Computed values

At the r²SCAN+rVV10 level, charge-compensated Pr-doped HfO₂, space group Pbcn (No. 60), 12.5% cation-site doping, 3.12% of O sites vacant (fully relaxed, single Hf₂₈Pr₄O₆₂ SQS) shows a mean Bader charge of Pr of 2.22 e, a mean Bader charge of Hf of 2.72 e and a mean Bader charge of O of -1.37 e. At the r²SCAN+rVV10 level, tetragonal (P42/nmc) Hf0.5Zr0.5O2 with Pr on 18.8% of the cation sites and compensating vacancies on 4.69% of the O sites (stress-free, one quasi-random Hf13Zr13Pr6O61 cell) (remark: the tetragonal cell is distorted, and is tetragonal only on average; nearer to cubic than to tetragonal) shows a mean Bader charge of Pr of 2.23 e, a mean Bader charge of Hf of 2.72 e, a mean Bader charge of Zr of 2.68 e and a mean Bader charge of O of -1.37 e.